First-principles data

Q: What does r²SCAN+rVV10 give for a free-standing (110) film of 12 cation layers cut from polar orthorhombic (Pca21) ZrO2 (polar axis c, bare) (remark: not checked against measurements)?
A: The spacing between cation layers 1 and 2 (counted from the surface, mean of both faces) is 1.329 Å, the spacing between cation layers 2 and 3 (counted from the surface, mean of both faces) is 2.207 Å, the spacing between cation layers 3 and 4 (counted from the surface, mean of both faces) is 1.528 Å, the spacing between cation layers 4 and 5 (counted from the surface, mean of both faces) is 2.088 Å, the spacing between cation layers 5 and 6 (counted from the surface, mean of both faces) is 1.583 Å and the spacing between cation layers 6 and 7 (counted from the surface, mean of both faces) is 2.066 Å.

Task: estimate the r²SCAN+rVV10 result for a freestanding nanosheet of polar Pmn2_1-phase HfO2 with (011) faces and 8 cation layers (indexed on a 3.4 × 5.1 × 3.8 Å cell, bare, faces named by its polarization as cut) (remark: not checked against measurements; the film left that phase as it relaxed, and what it became depends on the search; the phase may yet survive in DFT; a lower form may have been missed).
Answer: spacing between cation layers 1 and 2 (counted from the polarization's positive face) 3.156 Å, spacing between cation layers 2 and 3 (counted from the polarization's positive face) 3.143 Å, spacing between cation layers 3 and 4 (counted from the polarization's positive face) 3.143 Å, spacing between cation layers 4 and 5 (counted from the polarization's positive face) 3.142 Å, spacing between cation layers 5 and 6 (counted from the polarization's positive face) 3.143 Å and spacing between cation layers 6 and 7 (counted from the polarization's positive face) 3.143 Å